La₂Th₃Sn₃C (lanthanum thorium tin carbide) [P6₃/mcm] by r²SCAN+rVV10 → calculated band gap 0.0 eV